First-principles data

Na6SrCl8 [Fm-3m] / r²SCAN+rVV10 / n(Cl 3p) per atom summed over filled states: 5.8 / mean energy of the filled chlorine 3p states measured from the valence band edge: -0.80 eV
Pd2ZrGa [Fm-3m, #225] / r²SCAN / n(Pd 4d) per atom summed over filled states: 9.2 / occupied Pd 4d band center relative to the Fermi level: -3.72 eV / n(Zr 4d) per atom summed over filled states: 2.9 / occupied Zr 4d band center relative to the Fermi level: -2.99 eV / n(Ga 4s) per atom summed over filled states: 1.2 / occupied Ga 4s band center relative to the Fermi level: -6.99 eV
Ag2MgGaF7 [Imma] / r²SCAN / n(Ag 4d) per atom summed over filled states: 10 / mean energy of the filled silver 4d states measured from the valence band edge: -0.88 eV / n(Ga 4s) per atom summed over filled states: 0.4 / mean energy of the filled gallium 4s states measured from the valence band edge: -7.52 eV / n(Ga 4p) per atom summed over filled states: 0.6 / mean energy of the filled gallium 4p states measured from the valence band edge: -5.53 eV
LiBa2GeH [P2_1/m, #11] / r²SCAN+rVV10 / n(Ba 5p) per atom summed over filled states: 6.0 / mean energy of the filled barium 5p states measured from the valence band edge: -13.97 eV / n(Ge 4s) per atom summed over filled states: 1.7 / mean energy of the filled germanium 4s states measured from the valence band edge: -7.05 eV / n(Ge 4p) per atom summed over filled states: 4.4 / mean energy of the filled germanium 4p states measured from the valence band edge: -0.85 eV
NbVCoPt [Pmmm, #47] / r²SCAN / n(Pt 5d) per atom summed over filled states: 8.8 / occupied Pt 5d band center relative to the Fermi level: -4.42 eV
Sc6Co2Ag [Immm, #71] / r²SCAN / n(Sc 3d) per atom summed over filled states: 1.9 / occupied Sc 3d band center relative to the Fermi level: -1.36 eV / n(Co 3d) per atom summed over filled states: 8.0 / occupied Co 3d band center relative to the Fermi level: -1.81 eV / n(Ag 4d) per atom summed over filled states: 9.7 / occupied Ag 4d band center relative to the Fermi level: -5.30 eV
KAgHg2Cl8 [P-1, #2] / r²SCAN+rVV10 / n(Cl 3p) per atom summed over filled states: 5.5 / mean energy of the filled chlorine 3p states measured from the valence band edge: -1.43 eV
FeRh3Pt12 [P4/mmm, #123] / r²SCAN / n(Fe 3d) per atom summed over filled states: 6.4 / occupied Fe 3d band center relative to the Fermi level: -4.08 eV / n(Rh 4d) per atom summed over filled states: 8.2 / occupied Rh 4d band center relative to the Fermi level: -2.57 eV / n(Pt 5d) per atom summed over filled states: 8.9 / occupied Pt 5d band center relative to the Fermi level: -3.64 eV
Sr2FeHfO6 [P4/mmm, #123] / r²SCAN+U / n(Fe 3d) per atom summed over filled states: 5.6 / occupied Fe 3d band center relative to the Fermi level: -6.26 eV / n(Hf 5d) per atom summed over filled states: 1.8 / occupied Hf 5d band center relative to the Fermi level: -3.75 eV / n(O 2p) per atom summed over filled states: 5.1 / occupied O 2p band center relative to the Fermi level: -2.62 eV
AgPd(CO3)2 [P-1] / r²SCAN / n(Ag 4d) per atom summed over filled states: 9.9 / mean energy of the filled silver 4d states measured from the valence band edge: -1.50 eV / n(Pd 4d) per atom summed over filled states: 8.3 / mean energy of the filled palladium 4d states measured from the valence band edge: -3.13 eV / n(C 2p) per atom summed over filled states: 1.4 / mean energy of the filled carbon 2p states measured from the valence band edge: -7.44 eV
Eu(NH3)2(BH4)2 [Pbcn, #60] / r²SCAN+rVV10 / n(N 2p) per atom summed over filled states: 4.3 / mean energy of the filled nitrogen 2p states measured from the valence band edge: -8.12 eV / n(H 1s) per atom summed over filled states: 0.7 / mean energy of the filled hydrogen 1s states measured from the valence band edge: -7.75 eV / n(Eu 5d) per atom summed over filled states: 1.0 / mean energy of the filled europium 5d states measured from the valence band edge: -6.80 eV
Ca2LaMoO6 [P2_1/c, #14] / r²SCAN+U / n(O 2p) per atom summed over filled states: 5.0 / mean energy of the filled oxygen 2p states measured from the valence band edge: -3.45 eV